formula, system, method, remark, mean nearest-neighbor distance of Sb [Å], shortest nearest-neighbor distance of Sb [Å], longest nearest-neighbor distance of Sb [Å], displacement of Sb from the lattice site [Å], mean nearest-neighbor distance of the replaced atom in the undoped host [Å], mean linear lattice strain if the cell were freed [%]
MgZnO2 (Pmc21) with Sb on 3.12% of the Zn sites (6.6×10²⁰ cm⁻³), "ordered alloy, periodic array of neutral dopants, at the undoped r2SCAN lattice, site symmetry m", r²SCAN, "not checked against measurements; another form is close in energy, and other methods may prefer it", 2.140, 2.136, 2.147, 0.07, 1.982, 0.355